DFT results

## La2NiCuC [No. 123], lattice fixed to that of La2NiZnC
HISS results
magnetic moment: 0.11 μB/atom